MgHgZn3Se5 (space group Imm2)
functional: HSE06
lattice constant a: 4.119 angstrom
b: 4.118 angstrom
unit-cell edge length c: 29.39 angstrom
mass per unit volume: 5.436 g/cm^3
average nearest-neighbor distance: 2.505 angstrom

CoMn$_2$Pt (space group I$\bar{4}$m2, No. 119)
functional: r2SCAN
cell volume per atom: 14 Å³/atom

Cu$_2$S$_2$TeTi (space group Imm2, No. 44)
functional: mBEEF
remark: doubtful: it includes the strain energy of another functional's geometry
heat of formation: -0.6 eV/atom

NiPrRhSbSn (space group P4/nmm, No. 129)
functional: PBEsol
magnetization M: 0.5 μB/atom

Ag$_2$BaS$_3$SeSi (space group Cmm2, No. 35)
functional: mBEEF
remark: doubtful: it includes the strain energy of another functional's geometry
relative energy vs. Cm ordering: 1.565 meV per atom

CoTaTiW (space group F$\bar{4}$3m, No. 216)
functional: r2SCAN
cell volume per atom: 15 Å³/atom

AlBN$_2$ (space group P$\bar{4}$m2, No. 115)
functional: PBEsol
CBM effective mass: 0.41 m₀

ordered SrZr$_{0.5}$Hf$_{0.5}$O$_3$ (space group Fm$\bar{3}$m, No. 225), with the lattice vectors of Sr$_2$ZrTiO$_6$
functional: r2SCAN
calculated E$_{gap}$: 4.3 eV